Compound & Symmetry & Case & Method & Remark & Result \\
\hline
amorphous In-Ga-Zn oxide (In:Ga:Zn = 10:1:1) & - & O atom (bonded to 4 In at 2.10 to 2.44 Å), defect-free, quenched sample 7 & r²SCAN with semicore states & such values missed their lab check; a learned potential made the glass & ¹⁷O QCC (C_Q) -1.82 MHz \\
bare NiSi(010), in the setting Pnma, whose b is the shortest axis & - & recoil ejection of Si from the surface, kick 25° from the outward normal at a random open azimuth to the Si atom, which has 4 Si-Ni and 1 Si-Si bonds to the surface and lies 0.01 Å below the highest atom, 1.13 nm² cell at 0 K, one trajectory after a recoil of 9.137 eV & r²SCAN molecular dynamics & - & E_kin,⊥ of the Si atom at 71.06 fs 1.15 eV; E_kin,⊥ of the Si atom at 90.51 fs 0.77 eV; E_kin,⊥ of the Si atom at 113 fs 0.59 eV \\
gas-phase reaction [Y(OMe)3]2 → 2 Y(OMe)3 & - & - & ωB97M-V//PBE0-D3(BJ) & not checked against measurements & reaction Gibbs energy, ΔrG, at T = 500 K and p = 1 bar 151 kJ mol⁻¹; reaction Gibbs energy, ΔrG, at T = 700 K and p = 1 bar 109 kJ mol⁻¹ \\
amorphous ternary oxide containing gallium and zinc in a mole ratio of 2 to 1 & - & Ga atom (bonded to 4 O at 1.81 to 1.90 Å) (the lower in coupling of 2 such), pristine, quenched model 4 & r²SCAN with semicore states & such values missed their lab check; a learned potential made the glass & nuclear quadrupole coupling constant C_Q of ⁷¹Ga -16.8 MHz \\
α-cristobalite SiO₂(101) with a single-silanol density of 4.9 nm⁻² & - & band of the torsion of OH bonded to Si (mixed with the Si-O stretch of OH bonded to Hf and Si; one mode per cell) at the reacting site after the step O-Hf(OMe)3* → O-HfH(OMe)2* + H2C=O (earlier: Hf(OMe)4 monomer binds at O-H and loses OMe as MeOH), cell area 1.6 nm² & r²SCAN+rVV10 & such values missed their lab check in r2SCAN+rVV10; the product may have lower forms & harm. freq. 850 cm-1; harmonic frequency with H replaced by D 603 cm-1 \\
the reaction Hf(NH2)CpCl2* → HfCpCl2* + NH2* on Hf/N-terminated HfN(100) & - & - & harmonic transition-state theory on rev-vdW-DF2 & this method missed its lab check on barriers & log10 of the forward rate constant in s⁻¹ at 200 °C 4.0; log10 of the forward rate constant in s⁻¹ at 300 °C 5.6; log10 of the forward rate constant in s⁻¹ at 400 °C 6.7; log10 of the reverse rate coefficient in s⁻¹ per surface site at 300 °C, for unit coverages of the reacting species 10.6 \\
4H-SiC & P63mc & Mg on Si's site next to a vacancy of Si, on the quasi-cubic site of Si and the quasi-cubic site of Si, net spin 0 μB at charge 0 and 1 μB at charge -1, in a metastable form at charge -1 & HSE06 + one-dimensional multiphonon theory & the same atoms are lower as another defect; the spin is unsure; may be a broken-symmetry spin state; other routes probably dominate; such values missed their lab check badly, and real capture can be far faster & electron-capture cross section of the 0 charge state at room temperature, direct multiphonon process 4.4e-22 cm²; electron-capture cross section of the 0 charge state at 150 K, direct multiphonon process 4.7e-22 cm²; electron-capture cross section of the 0 charge state at 450 K, direct multiphonon process 6.3e-22 cm²; direct multiphonon electron capture coefficient at room temperature for the defect in charge state 0 8.7e-15 cm³/s; activation energy of the electron capture cross-section near 300 K, charge state 0 0.01 eV \\
otherwise H-passivated Ge(110) surface & - & reaction GeH3SiH3(g) → GeH2SiH3* + H* (dissociative adsorption) at two bonded surface atoms (bare Ge and bare Ge), 1.36 nm² surface cell & r²SCAN+rVV10 & not checked against measurements & E_ads before reaction (negative = bound) -0.45 eV; ΔE_rxn from the separated reactants to the product -1.84 eV \\
Ni2Si & Pnma & P trapped at a vacancy of Si, P next to 9 Ni, including the vacancy's formation, P taken from P2 gas, removed Si referred to the pure element & r2SCAN meta-GGA & not checked against measurements & E_sol (no ZPE) -0.58 eV; solution energy E_sol including zero-point energy -0.54 eV \\
Ba-site co-substituted BaZrO₃ perovskite (1 Bi + 1 Na, 8-f.u. cell) & - & lowest-energy config. found, stress = 0, SG Pm, pseudocubic a ≤ b ≤ c, single domain, 0 K, const. strain & DFT-LDA & the same calculation in r2SCAN+rVV10 missed its lab check; the cell is polar, so this may be a frozen ferroelectric's response & minimum eigenvalue of the total (electronic + ionic) dielectric tensor 40.5; intermediate principal value of the static permittivity tensor 42.1; largest principal component of the total (electronic + ionic) static dielectric tensor 51.0 \\
ZnO in the layered hexagonal phase constrained to stay flat, with Se replacing 2.08% of the anions & - & variable-cell relaxation to zero stress, Zn₄₈O₄₇Se supercell & r²SCAN+rVV10 & - & mean net Bader charge of Zn 1.30 e; mean net Bader charge of O -1.31 e; mean net Bader charge of Se -0.86 e \\
tantalum (Ta) & Im3̄m, cubic & vacancy-assisted Ca migration, occupying the Ta lattice site, associated with a missing Ta atom & RPBE on r²SCAN geometries & the same calculation in r2SCAN missed its lab check on differences between solutes; may not be converged with the cell's size & activation energy of diffusion with equilibrium vacancies 2.87 eV; activation energy of diffusion at a fixed vacancy concentration -0.08 eV \\